Simulation summary

At the PET-MAD-S 1.6 (machine-learned potential) level, Y3GeF5 (P-62m) shows a shear modulus (VRH average) of 23.19 GPa, a VRH-averaged elastic modulus E of 62.18 GPa, a c11 of 114.0 GPa, a c12 of 55.31 GPa, a c13 of 28.13 GPa and a c33 of 135.2 GPa.

At the SevenNet-0 (machine-learned potential) level, PdInAl (F-43m) shows a polycrystalline P-wave velocity of 3.966 km/s, a transverse sound velocity vt of the polycrystalline aggregate of 1.369 km/s and a ΘD (elastic) of 170.7 K.

According to AM05, Ge2SbGaTe5 (P3m1) (remark: doubtful: it includes the strain energy of another functional's geometry) has an E_form of -0.12 eV per atom.

At the DFT (PBEsol) level, rutile SnO2 (P42/mnm) shows a lowest ω_opt(Γ) (< 0 if imaginary) of 55.06 cm-1.